AlIn$_{3}$As$_{2}$Sb$_{2}$ (P$\bar{4}$m2) (uniaxial ε_[100] = +3.6%, ε$_{⊥}$ = 0) was studied in DFT (r2SCAN), where its mean nearest-neighbour (NN) spacing equals 2.691 Å, its d$_{min}$(In–first shell) equals 2.691 Å and its distance from In to its farthest first-shell neighbor equals 2.836 Å. SnCs$_{2}$Br$_{4}$I$_{2}$ (I4/mmm) (constrained to the Cs$_{2}$SnCl$_{4}$I$_{2}$ lattice) was studied in DFT (r2SCAN), where its mean nearest-neighbour (NN) spacing equals 2.943 Å and its average distance from the Br site to the atoms in its nearest-neighbour shell equals 2.638 Å. Within DFT-PBEsol, Pd$_{7}$Zr$_{2}$ (C2/m) (constrained to the Zr$_{2}$Ni$_{7}$ lattice) is found to have a mean nearest-neighbour (NN) spacing of 2.414 Å and an average distance from the Pd site to the atoms in its nearest-neighbour shell of 2.549 Å. Ru$_{2}$Ir$_{3}$Cr (Amm2) (uniaxial ε_[010] = -1.5%, ε$_{⊥}$ = 0) was studied in DFT (r2SCAN), where its mean nearest-neighbour (NN) spacing equals 2.626 Å, its d$_{min}$(Ru–first shell) equals 2.608 Å and its distance from Ru to its farthest first-shell neighbor equals 2.730 Å. Within HSE06+D3, As$_{7}$PS$_{12}$ (Pm) (constrained to the Sb$_{7}$PS$_{12}$ lattice) is found to have a mean nearest-neighbour (NN) spacing of 2.258 Å and an average distance from the As site to the atoms in its nearest-neighbour shell of 2.519 Å. Within DFT-PBEsol, Al$_{2}$NaLiSe$_{4}$ (I$\bar{4}$2m) (constrained to the LiAgAl$_{2}$Se$_{4}$ lattice) is found to have a mean nearest-neighbour (NN) spacing of 2.439 Å and a mean Na-site bond distance (CN = 4) of 2.680 Å. Within r²SCAN+rVV10, ZrSn$_{2}$S$_{4}$Te$_{2}$ (P$\bar{3}$m1) (uniaxial ε_[11$\bar{2}$0] = -2.25%, ε$_{⊥}$ = 0) is found to have a mean nearest-neighbour (NN) spacing of 2.655 Å, a d$_{min}$(S–first shell) of 2.581 Å and a distance from S to its farthest first-shell neighbor of 2.619 Å. simple cubic barium bismuth oxide was studied in DFT-PBEsol (remark: doubtful: the cells may differ in a second way, such as a distortion that only some of them made, so their differences needn't come from the stated change), where its mean nearest-neighbour (NN) spacing equals 2.363 Å, its d$_{min}$(Bi–first shell) equals 2.182 Å and its distance from Bi to its farthest first-shell neighbor equals 2.182 Å. Within DFT (r2SCAN), galena (lead monosulfide) (Fm$\bar{3}$m) (+1% biaxial (110) strain at constant perpendicular cell length) is found to have a mean nearest-neighbour (NN) spacing of 3.002 Å, a d$_{min}$(S–first shell) of 3.002 Å and a distance from S to its farthest first-shell neighbor of 3.017 Å. anti-ThCr2Si2-type BiGd$_{2}$O$_{2}$ (sheared by +1.5% between the [001] and [100] axes) was studied in DFT-PBEsol, where its mean nearest-neighbour (NN) spacing equals 2.495 Å, its d$_{min}$(Gd–first shell) equals 2.242 Å and its distance from Gd to its farthest first-shell neighbor equals 2.244 Å. Within DFT-PBEsol, NiFe$_{7}$ (Cmmm) (+3.6% biaxial (001) strain at constant perpendicular cell length) is found to have a mean nearest-neighbour (NN) spacing of 2.440 Å, a d$_{min}$(Ni–first shell) of 2.440 Å and a distance from Ni to its farthest first-shell neighbor of 2.500 Å. Within DFT (r2SCAN), Al5N2P2Sb (R3m) (on the lattice of Ga5N2P2Sb) is found to have a mean nearest-neighbour (NN) spacing of 2.140 Å and an average distance from the Al site to the atoms in its nearest-neighbour shell of 2.190 Å. BiPbSe$_{2}$F (P4/nmm) (constrained to the BaBiSe$_{2}$F lattice) was studied in hybrid DFT (HSE06), where its mean nearest-neighbour (NN) spacing equals 2.702 Å and its mean Pb-site bond distance (CN = 4) equals 2.607 Å. Within hybrid DFT (HSE06), NbBiCa$_{2}$O$_{6}$ (C2/m) (uniaxial ε_[010] = -3%, ε$_{⊥}$ = 0) is found to have a mean nearest-neighbour (NN) spacing of 2.071 Å, a d$_{min}$(Ca–first shell) of 2.313 Å and a distance from Ca to its farthest first-shell neighbor of 2.404 Å. Within DFT-PBEsol, Al$_{2}$Ru$_{2}$Ce$_{2}$C (C2/m) (uniaxial ε_[100] = -1.5%, ε$_{⊥}$ = 0) is found to have a mean nearest-neighbour (NN) spacing of 2.269 Å, a d$_{min}$(Al–first shell) of 2.449 Å and a distance from Al to its farthest first-shell neighbor of 2.707 Å. FeRu$_{2}$V$_{5}$ (I4/mmm) (uniaxial ε_[001] = +2%, ε$_{⊥}$ = 0) was studied in DFT (r2SCAN), where its mean nearest-neighbour (NN) spacing equals 2.545 Å, its d$_{min}$(V–first shell) equals 2.529 Å and its distance from V to its farthest first-shell neighbor equals 3.150 Å. Pb$_{2}$Te$_{5}$ (C2/m) (constrained to the Sn$_{2}$Te$_{5}$ lattice) was studied in DFT (r2SCAN), where its mean nearest-neighbour (NN) spacing equals 2.913 Å and its mean Pb-site bond distance (CN = 3) equals 3.025 Å. LiLuO2 (I41/amd) (+1.5% biaxial strain in the (110) plane, other dimensions held) was studied in hybrid DFT (HSE06), where its mean nearest-neighbour (NN) spacing equals 2.217 Å, its d$_{min}$(Lu–first shell) equals 2.217 Å and its distance from Lu to its farthest first-shell neighbor equals 2.277 Å. Within hybrid DFT (HSE06), La$_{2}$LiO$_{3}$H (Immm) (sheared by +4.5% between the [100] and [010] axes) is found to have a mean nearest-neighbour (NN) spacing of 2.112 Å, a d$_{min}$(H–first shell) of 1.778 Å and a distance from H to its farthest first-shell neighbor of 1.778 Å. TlRb$_{2}$Cl$_{5}$ (I4mm) (constrained to the Cs$_{2}$TlCl$_{5}$ lattice) was studied in hybrid DFT (HSE06), where its mean nearest-neighbour (NN) spacing equals 2.755 Å and its mean Rb-site bond distance (CN = 10) equals 3.798 Å. Within DFT (r2SCAN), Ta2VTiHfC5 (Pm, no. 6) (+2.4% biaxial strain parallel to (001), zero out-of-plane strain) is found to have a mean nearest-neighbour (NN) spacing of 2.193 Å, a d$_{min}$(V–first shell) of 2.036 Å and a distance from V to its farthest first-shell neighbor of 2.383 Å. IrHfSi$_{5}$ (P4/mmm) (constrained to the HfIrGa$_{5}$ lattice) was studied in DFT (r2SCAN), where its mean nearest-neighbour (NN) spacing equals 2.619 Å and its average distance from the Si site to the atoms in its nearest-neighbour shell equals 2.849 Å. Ru$_{3}$Ir$_{3}$W$_{2}$ (P$\bar{3}$m1) (constrained to the Nb$_{2}$Ir$_{3}$Ru$_{3}$ lattice) was studied in DFT (r2SCAN), where its mean nearest-neighbour (NN) spacing equals 2.701 Å and its mean W-site bond distance (CN = 12) equals 2.750 Å. Within DFT (r2SCAN), GaNi$_{2}$Ti (P4/mmm) (+1.6% biaxial (001) strain at constant perpendicular cell length) is found to have a mean nearest-neighbour (NN) spacing of 2.571 Å, a d$_{min}$(Ni–first shell) of 2.562 Å and a distance from Ni to its farthest first-shell neighbor of 3.070 Å.